formula & system & method & remark & q (E_VBM ≤ EF ≤ E_CBM, ZnO) [e] \\
\hline
O vacancy in the interfacial region between an amorphous Al2O3 film and the ZnO(11-20) substrate & d = 3.1 Å from interface 1 into a-Al2O3, local coordination 4 × Al & TASK & one site in one model; shallow levels aren't counted; a lower structure may be missing & 2 \\